Formula  Space group  System  Method  Remark  Surface energy [J/m²]
YTe₂(100) slab  #129  19.7 Å thick layer  optPBE-vdW  doubtful: it includes the strain energy of another functional's geometry  0.4
Rb₂TeCl₂Br₄(101) slab  #87  18.3 Å thick layer  rev-vdW-DF2  doubtful: it includes the strain energy of another functional's geometry  0.1
Cd₂HgS₂Se(010) slab  #44  8.4 Å thick layer  HSEsol  doubtful: it includes the strain energy of another functional's geometry  0.3
hexagonal Cr₂N(101̄0) slab  -  16.3 Å thick layer  optPBE-vdW  doubtful: it includes the strain energy of another functional's geometry  2.6
KHfO₃(001) slab  #15  8.3 Å thick layer  rMS-RPBEl  doubtful: it includes the strain energy of another functional's geometry  0.8
In₄NP₃(112̄0) slab  #156  8.0 Å thick layer  BEEF-vdW  doubtful: it includes the strain energy of another functional's geometry  0.5
VIr8Ni2  C2/m  (100) surface, 13.0 Å film  PET-OMat-S (machine-learned potential)  -  2.5
Pd₄AuSn(100) slab  #12  8.4 Å thick layer  DFT (r2SCAN)  -  1.5
Al₂BP₂As(100) slab  #119  3.6 Å thick layer  PET-MAD-S 1.6+D3(BJ) (machine-learned potential)  -  0.8
RhCu4Al5  P4/m  (110) surface, 9.3 Å film  vdW-DF  doubtful: it includes the strain energy of another functional's geometry  1.4
YZn3  Pnma  (001) surface, 9.9 Å film  DFT-LDA  doubtful: it includes the strain energy of another functional's geometry  1.4
HfPd₅In₄(110) slab  #123  9.4 Å thick layer  PET-OMat-S (machine-learned potential)  -  0.9